Computed values

wurtzite AlN with Sc on 41.7% of the cation sites, (0001) film at +2% biaxial strain, one quasi-random Al28Sc20N48 cell, uniform polarization reversal through the layered hexagonal structure by DFT-PBEsol (remark: not checked against measurements) => switching barrier 31.6 meV per formula unit, energy of the reversed state relative to the start, with the dopants left in place -1.5 meV per formula unit
polar Pca2₁ phase of Hf0.5Zr0.5O2 with 6.25 cat.% Mn and compensating vacancies on 3.12% of O sites, zero pressure, single Hf15Zr15Mn2O62 SQS realization, uniform (no nucleation or domain walls) switching through the tetragonal phase by r2SCAN+rVV10 (remark: not checked against measurements) => switching barrier 43.6 meV per formula unit, energy of the reversed state relative to the start, with the dopants left in place 23.7 meV per formula unit, spontaneous polarization (half the charge switched along c) 45.9 μC/cm²
polar orthorhombic (Pca21) Hf0.5Zr0.5O2 with Al on 6.25% of the cation sites, Ce on 3.12% of the cation sites and compensating vacancies on 1.56% of the O sites, stress-free, one quasi-random Zr15Hf14Al2CeO63 cell, uniform polarization reversal with the polar and spacer layers swapping roles by DFT-r2SCAN (remark: not checked against measurements) => switching barrier 42.1 meV per formula unit, energy of the reversed state relative to the start, with the dopants left in place 16.1 meV per formula unit, spontaneous polarization (half the charge switched along c) 44.4 μC/cm²
polar orthorhombic (Pca21) ZrO2 with La on 6.25% of the cation sites and Nb on 6.25% of the cation sites, stress-free, one quasi-random Zr28La2Nb2O64 cell, uniform polarization reversal with oxygen crossing the cation planes, through Pbcm by DFT-r2SCAN (remark: not checked against measurements) => switching barrier 127.3 meV per formula unit, energy of the reversed state relative to the start, with the dopants left in place 1.8 meV per formula unit, spontaneous polarization (half the charge switched along c) 69.2 μC/cm²
polar orthorhombic (Pca21) HfO2 with Sn on 3.12% of the cation sites and uncompensated vacancies on 1.56% of the O sites, stress-free, one quasi-random Hf31SnO63 cell, uniform polarization reversal with the polar and spacer layers swapping roles by DFT (LDA) (remark: not checked against measurements; another path to the same state is lower) => switching barrier 131.1 meV per formula unit
w-AlN with 16.7% In on the cation sublattice, ordered as complete columns parallel to c, lowest unconstrained ferroelectric switching pathway identified for 48 f.u., Al40In8N48 supercell, zero external stress by r2SCAN+rVV10 (remark: not checked against measurements) => switching barrier 99.0 meV per formula unit
wurtzite Al0.67Sc0.33N with Ga on 8.33% of the cation sites, (0001) film at -2% biaxial strain, one quasi-random Al28Sc16Ga4N48 cell, uniform polarization reversal through the layered hexagonal structure by DFT-PBEsol (remark: not checked against measurements) => switching barrier 349.3 meV per formula unit, energy of the reversed state relative to the start, with the dopants left in place 1.4 meV per formula unit